{"compound": "CaTi2SnO6", "space_group": "#26", "method": "r²SCAN", "volume per atom [Å³ per atom]": 11.9}